First-principles data

Ba2CoLiN (barium cobalt lithium nitride) (P4/mmm)
functional: PET-OMat-S (machine-learned potential)
formation energy: -0.2 eV/atom

ordered PbMg3Se3.5S0.5 (Cm)
functional: PBEsol
remark: doubtful: it relaxed to a cell whose proportions differ from the given one's by over 8%
formation energy: -1.0 eV/atom

SrCuMg2F8 (strontium copper magnesium fluoride) (Cmmm)
functional: r2SCAN
formation energy: -3.4 eV/atom

CsSrSb (cesium strontium antimonide) (P6_3/mmc)
functional: LDA
formation energy: -0.9 eV/atom

Lu4PdPtN4 (lutetium palladium platinum nitride) (Cmmm)
functional: HSE06
remark: doubtful: it includes the strain energy of another functional's geometry
formation energy: -1.6 eV/atom

intermetallic Pd3AgCu4In4 (P3m1)
functional: PET-OMat-S (machine-learned potential)
formation energy: -0.2 eV/atom

CsHfBr3 (cesium hafnium bromide) (P6_3/mmc)
functional: MACE-MPA-0 (machine-learned potential)
formation energy: -1.4 eV/atom

CoPt5 (C2/m)
functional: r2SCAN
remark: doubtful: it includes the strain energy of another functional's geometry
formation energy: -0.1 eV/atom